| compound | symmetry | case | functional | result | measured |
|---|---|---|---|---|---|
| NiCo2Te4 | C2/m | - | r2SCAN | crystallographic density D$_{x}$ 8.10 g/cc; cohesion energy 3.42 eV per atom; DOS(E$_{F}$) 0.367 per eV per atom | - |
| Li3Ba2AgTe4 | Pmc21 | - | r2SCAN | crystallographic density D$_{x}$ 5.11 g/cc; cohesion energy 3.46 eV per atom | - |
| Sc8O7 | Fm-3m | - | r2SCAN | crystallographic density D$_{x}$ 4.43 g/cc; energy relative to competing phases 78 meV per atom; cohesion energy 6.40 eV per atom; DOS(E$_{F}$) 0.68 per eV per atom | - |
| TlBiZr$_{2}$Se$_{6}$ | #148 | - | r2SCAN | crystallographic density D$_{x}$ 5.31 g/cc; energy relative to competing phases 20 meV per atom; cohesion energy 4.22 eV per atom | - |
| SrGe$_{2}$O$_{5}$ | #2 | - | r2SCAN | crystallographic density D$_{x}$ 5.42 g/cc; energy relative to competing phases 10 meV per atom; cohesion energy 5.22 eV per atom | - |
| BeCo$_{2}$O$_{4}$ | #186 | - | r²SCAN+U+rVV10 | crystallographic density D$_{x}$ 5.63 g/cc; energy relative to competing phases 8 meV per atom | - |
| Sc$_{2}$Mg$_{14}$N$_{3}$ | #164 | - | PBEsol | crystallographic density D$_{x}$ 2.18 g/cc; energy relative to competing phases 22 meV per atom; DOS(E$_{F}$) 0.29 per eV per atom | - |
| Y$_{3}$Mg$_{4}$In$_{7}$Sn$_{4}$N$_{18}$ | #143 | - | r2SCAN | crystallographic density D$_{x}$ 5.87 g/cc; energy relative to competing phases 60 meV per atom; cohesion energy 4.28 eV per atom | - |
| rutile platinum(IV) oxide | - | - | r2SCAN | crystallographic density D$_{x}$ 11.54 g/cc; energy relative to competing phases 38 meV per atom; cohesion energy 4.37 eV per atom; DOS(E$_{F}$) 0.27 per eV per atom | PtO2 (phase not stated): density 10200 kg/m³ (298 K) |
| Cu2CdSiTe2Se2 | Fmm2 | - | r²SCAN+rVV10 | crystallographic density D$_{x}$ 5.70 g/cc; energy relative to competing phases 31 meV per atom; cohesion energy 3.40 eV per atom | - |
| LiY2O3 | Immm | - | r2SCAN | crystallographic density D$_{x}$ 5.43 g/cc; cohesion energy 6.18 eV per atom; DOS(E$_{F}$) 0.183 per eV per atom | - |
| Fe2CoAl | Immm | - | r2SCAN | crystallographic density D$_{x}$ 6.91 g/cc; energy relative to competing phases 51 meV per atom; DOS(E$_{F}$) 0.57 per eV per atom | - |
| Cu$_{2}$In$_{3}$Sn | #160 | - | r2SCAN | crystallographic density D$_{x}$ 7.74 g/cc; energy relative to competing phases 10 meV per atom; cohesion energy 3.08 eV per atom; DOS(E$_{F}$) 0.32 per eV per atom | - |
| Pd$_{2}$In$_{2}$Ga | #164 | - | r2SCAN | crystallographic density D$_{x}$ 9.16 g/cc; energy relative to competing phases 8 meV per atom; cohesion energy 3.72 eV per atom; DOS(E$_{F}$) 0.25 per eV per atom | - |
| Ta4GeTe | P4/nmm | - | r²SCAN+rVV10 | crystallographic density D$_{x}$ 13.00 g/cc; energy relative to competing phases 289 meV per atom; cohesion energy 6.65 eV per atom; DOS(E$_{F}$) 0.59 per eV per atom | - |
| MgGe$_{3}$P$_{2}$ | #119 | - | r2SCAN | crystallographic density D$_{x}$ 3.76 g/cc; energy relative to competing phases 66 meV per atom; cohesion energy 3.56 eV per atom; DOS(E$_{F}$) 0.01 per eV per atom | - |
| Ba$_{4}$SrO$_{4}$ | #166 | - | r2SCAN | crystallographic density D$_{x}$ 5.41 g/cc; energy relative to competing phases 70 meV per atom; cohesion energy 4.80 eV per atom; DOS(E$_{F}$) 0.27 per eV per atom | - |
| Rb$_{2}$SnTe$_{4}$ | #14 | - | r²SCAN+rVV10 | crystallographic density D$_{x}$ 4.46 g/cc; energy relative to competing phases 65 meV per atom; cohesion energy 2.84 eV per atom | - |
| CuCl2 | Pnnm | - | r2SCAN | crystallographic density D$_{x}$ 3.30 g/cc; energy relative to competing phases 6 meV per atom; cohesion energy 2.91 eV per atom | CuCl2 (C2/m): cohesive energy 192.4 kcal/mol (298 K); CuCl2 (tolbachite, C2/m): density 3.4 g/cm³ |
| PdBe2 | P63/mmc | - | r2SCAN | crystallographic density D$_{x}$ 6.91 g/cc; energy relative to competing phases 34 meV per atom; cohesion energy 4.31 eV per atom; DOS(E$_{F}$) 0.27 per eV per atom | - |
| Ti$_{4}$Be$_{5}$Si$_{3}$ | #3 | - | r2SCAN | crystallographic density D$_{x}$ 3.79 g/cc; energy relative to competing phases 30 meV per atom; cohesion energy 4.82 eV per atom; DOS(E$_{F}$) 0.41 per eV per atom | - |
| Nd$_{2}$BiO$_{2}$ | #139 | - | PBEsol | crystallographic density D$_{x}$ 8.06 g/cc; DOS(E$_{F}$) 0.14 per eV per atom | - |
| V$_{2}$O | #136 | treated as non-magnetic | r2SCAN | crystallographic density D$_{x}$ 6.12 g/cc; cohesion energy 5.40 eV per atom; DOS(E$_{F}$) 0.549 per eV per atom | - |
| Y$_{9}$HgTaW$_{5}$O$_{32}$ | #3 | - | PBEsol | crystallographic density D$_{x}$ 7.31 g/cc; energy relative to competing phases 36 meV per atom | - |